DFT results

formula	space group	system	method	remark	result
WMoN2	P3m1	In substituting for Mo (site 2 of 2), 25% In	DFT-PBEsol	-	electronic density of states near the Fermi level (within about 0.4 eV) 0.288 states/eV per atom
ZnCu5S4Te2	P3m1	substitutional antimony impurity at the tellurium site (SbTe) (5-fold site), 1-in-6 replacement	DFT-PBE	-	electronic density of states near the Fermi level (within about 0.4 eV) 0.409 states/eV per atom
TaNbCN	R3m	Cl substituting for C, 1 in 7	DFT (LDA)	-	electronic density of states near the Fermi level (within about 0.4 eV) 0.387 states/eV per atom
AlNi	R-3m	substitutional palladium impurity at the nickel site (PdNi), +1.6% (0001) biaxial strain ({111} of the parent cubic lattice), 1 out of 16 replaced	WC	-	electronic density of states near the Fermi level (within about 0.4 eV) 0.493 states/eV per atom
Si4Ge3C	P-43m	neutral germanium vacancy defect (VGe), cell size N_atoms = 32	optB86b-vdW	-	electronic density of states near the Fermi level (within about 0.4 eV) 0.244 states/eV per atom
Tl2HgC2	P-3m1	substitutional gold impurity at the mercury site (AuHg), 25% Au-doped	rev-vdW-DF2	-	electronic density of states near the Fermi level (within about 0.4 eV) 0.529 states/eV per atom
PtTe2	P-3m1	-	optB88-vdW	-	electronic density of states near the Fermi level (within about 0.4 eV) 0.380 states/eV per atom
Nb5TaN6	P-6m2	-	WC	-	electronic density of states near the Fermi level (within about 0.4 eV) 0.147 states/eV per atom
AlAgTe2	R-3m	-	DFT (LDA)	-	electronic density of states near the Fermi level (within about 0.4 eV) 0.315 states/eV per atom
AlCuCo	F-43m	substitutional palladium impurity at the copper site (PdCu), 1-in-8 replacement	DFT (LDA)	doubtful	electronic density of states near the Fermi level (within about 0.4 eV) 1.014 states/eV per atom
Al3CuCoIr	P4mm	substitutional cadmium impurity at the aluminum site (CdAl) (next to 4 Cu and 4 Ir), 1-in-12 replacement	WC	-	electronic density of states near the Fermi level (within about 0.4 eV) 0.312 states/eV per atom; spin polarisation of the electronic states near the Fermi level 1.41 %; net spin magnetisation per cell 1.247 μB; maximum site-projected spin moment 0.370 μB
SnTi2	P63/mmc	-	revPBE	doubtful: the average over energy may be far from the value at the Fermi level itself, and can even change the other way	electronic density of states near the Fermi level (within about 0.4 eV) 0.984 states/eV per atom
CaGa2GeTe	P63mc	neutral O interstitial, 30-atom cell	DFT-PBEsol	-	electronic density of states near the Fermi level (within about 0.4 eV) 0.115 states/eV per atom
CsRb3Au7Sn2	R3m	-	DFT (r2SCAN)	-	electronic density of states near the Fermi level (within about 0.4 eV) 0.254 states/eV per atom; energy of mixing ΔE_mix (reference states: Cs4Au7Sn2 and Rb4Au7Sn2, both in space group R-3m) 1.411 meV atom⁻¹
Sn8PdCu	C222	-	BLYP	-	electronic density of states near the Fermi level (within about 0.4 eV) 0.474 states/eV per atom; energy of mixing ΔE_mix (reference states: CuSn4 and PdSn4, both in space group Ccce) -1.766 meV atom⁻¹
ZrTi5CrN7	I4mm	substitutional iron impurity at the titanium site (FeTi) (site 5 of 5), 20% Fe-doped	DFT-PBEsol	-	electronic density of states near the Fermi level (within about 0.4 eV) 0.520 states/eV per atom; spin polarisation of the electronic states near the Fermi level -17.68 %; net spin magnetisation per cell 4.055 μB; maximum site-projected spin moment 1.887 μB
GeSi3C	P1	substitutional oxygen impurity at the carbon site (OC) (next to 3 Ge and 1 Si), 1-in-6 replacement	GFN1-xTB (tight binding)	-	electronic density of states near the Fermi level (within about 0.4 eV) 0.078 states/eV per atom
Ti3HfSi8	C2	-	DFT (r2SCAN)	-	electronic density of states near the Fermi level (within about 0.4 eV) 0.254 states/eV per atom
SnSiGe2	R3m	Ga substituting for Sn, 1 in 7	DFT-PBEsol	-	electronic density of states near the Fermi level (within about 0.4 eV) 0.121 states/eV per atom
Al2Ta3Ti3C4	P3m1	substitutional vanadium impurity at the titanium site (site 1 of 3), 16.7% V-doped	DFT (LDA)	-	electronic density of states near the Fermi level (within about 0.4 eV) 0.384 states/eV per atom
Si2CGe	Cm	neutral carbon vacancy defect (VC) (site 2 of 3), cell size N_atoms = 36	DFT (r2SCAN)	-	electronic density of states near the Fermi level (within about 0.4 eV) 0.140 states/eV per atom
SiSn	R3m	substitutional gallium impurity at the silicon site (GaSi) (next to 3 Si and 1 Sn), 25% Ga-doped	DFT-PBE	-	electronic density of states near the Fermi level (within about 0.4 eV) 0.245 states/eV per atom
W2NbTaSSe7	Pm	-	r²SCAN+rVV10	-	electronic density of states near the Fermi level (within about 0.4 eV) 0.330 states/eV per atom
PtZrSe2Te2	-	substitutional bismuth impurity at the tellurium site (BiTe) (next to 2 Pt and 1 Zr) in a sheet, 25% Bi-doped	DFT-PBE	-	electronic density of states near the Fermi level (within about 0.4 eV) 0.291 states/eV per atom
Sc3YB8	P6/mmm	substitutional sulfur impurity at the boron site (SB) (site 1 of 2), 1-in-16 replacement	DFT (LDA)	-	electronic density of states near the Fermi level (within about 0.4 eV) 0.285 states/eV per atom
BeGeAs2	R3m	Ga substituting for Ge, 1 in 7	DFT (LDA)	-	electronic density of states near the Fermi level (within about 0.4 eV) 0.130 states/eV per atom
SnSi5C4Ge2	P3m1	N substituting for C (site 4 of 4), 1 in 12	DFT-PBE	-	electronic density of states near the Fermi level (within about 0.4 eV) 0.194 states/eV per atom
Pt3TeSe5	P3m1	substitutional phosphorus impurity at the selenium site (PSe) (site 3 of 5), 5% P-doped	rev-vdW-DF2	doubtful: the average over energy may be far from the value at the Fermi level itself, and can even change the other way	electronic density of states near the Fermi level (within about 0.4 eV) 0.294 states/eV per atom
fcc Pd	-	neutral oxygen in an interstitial position (O(i)), cell size N_atoms = 27	AM05	doubtful: the average over energy may be far from the value at the Fermi level itself, and can even change the other way	electronic density of states near the Fermi level (within about 0.4 eV) 1.544 states/eV per atom
IrO2	P42/mnm	-	DFT-PBEsol	-	electronic density of states near the Fermi level (within about 0.4 eV) 0.483 states/eV per atom
eta-Zn2Mg	-	substitutional indium impurity at the magnesium site (InMg), 1-in-12 replacement	DFT-PBEsol	-	electronic density of states near the Fermi level (within about 0.4 eV) 0.268 states/eV per atom
WSiC2	P3m1	neutral silicon-on-carbon antisite defect (SiC) (next to 1 Si and 3 W), cell size N_atoms = 32	DFT-PBE	-	electronic density of states near the Fermi level (within about 0.4 eV) 0.278 states/eV per atom